Simulation summary

According to r2SCAN, ZnTa2N4 (Fd-3m) has a bulk over shear modulus of 1.74, a longitudinal sound speed of 6.38 km/s, a transverse sound speed of 3.64 km/s, a mean sound speed of 4.04 km/s, a Debye temperature of 527 K and a minimum lattice thermal conductivity of 1.5 W/(m K).

At the r2SCAN+rVV10 level, CrNb2Se6 (P-1, #2) (remark: metallic, and in good metals electrons carry most of the heat) shows a bulk over shear modulus of 1.75, a longitudinal sound speed of 3.20 km/s, a transverse sound speed of 1.82 km/s, a mean sound speed of 2.03 km/s, a Debye temperature of 213 K and a minimum lattice thermal conductivity of 0.47 W/(m K).

According to r2SCAN, MnPt4Al3 (R-3m) (remark: metallic, and in good metals electrons carry most of the heat) has a bulk over shear modulus of 4.49, a longitudinal sound speed of 4.26 km/s, a transverse sound speed of 1.77 km/s, a mean sound speed of 2.00 km/s, a Debye temperature of 243 K and a minimum lattice thermal conductivity of 0.73 W/(m K).

According to r2SCAN+rVV10, ZnInGaSe3S (P1, #1) has a bulk over shear modulus of 1.84, a longitudinal sound speed of 3.85 km/s, a transverse sound speed of 2.16 km/s, a mean sound speed of 2.41 km/s, a Debye temperature of 246 K and a minimum lattice thermal conductivity of 0.54 W/(m K).